## GaInO<sub>5</sub>Zn<sub>2</sub> (space group P6<sub>3</sub>/mmc, hexagonal), ε<sub>biax</sub> = +1.5% in the (0001) plane
GGA-PBE results
strain normal to the (0001) plane: -1.352 %

## PbTiO2Te (space group I4mm), at 10 GPa
GGA-PBE results
volume: 16.5 Å³ per atom

## Co4InTl (space group P-6m2)
LDA results
lattice constant a: 4.277 Å
lattice constant c: 5.030 Å
density: 11.57 g/cm³
mean distance to the nearest neighbour: 2.462 Å
shortest distance from Co to its first shell of neighbours: 2.447 Å
longest distance from Co to its first shell of neighbours: 2.786 Å

## O3-NaCoO2 (space group R-3m)
LDA (VWN) results
mean electron effective mass: 1.11 electron masses

## C<sub>2</sub>Cr<sub>2</sub>MoTi (space group P4mm, tetragonal)
GGA-PBEsol results
density of states within about 0.2 eV of the Fermi level: 0.634 states/eV per atom

## GeO<sub>4</sub>Sn (space group P6<sub>3</sub>mc, hexagonal), with the lattice vectors of GeTiO<sub>4</sub>
r²SCAN results
remark: doubtful
hole mass (harmonic mean over directions): 2.969 m_e

## MoSSe (space group P6<sub>3</sub>mc, hexagonal)
LDA results
calculated smallest direct gap: 1.591 eV

## WMoGeSi3 (space group Cm), +4.5% uniaxial strain along [100]
GGA-PBEsol results
density of states within about 0.2 eV of the Fermi level: 0.185 states/eV per atom
energy relative to the unstrained cell: 34.87 meV/atom
uniaxial stress, positive in tension: 17.04 GPa

## Sr3In3Si2TaO14 (space group P321)
GGA-PBE results
calculated band gap: 2.98 eV

## 3C-elemental silver
AM05 results
mean Fermi velocity: 13.94 10⁵ m/s

## CaO<sub>6</sub>Pb<sub>2</sub>Sr (space group P4/mmm, tetragonal)
GGA-PBEsol results
formation energy: -1.62 eV per atom

## AlAsBSb (space group R3m, rhombohedral)
PET-OMAD-S (machine-learned potential) results
bulk modulus: 53 GPa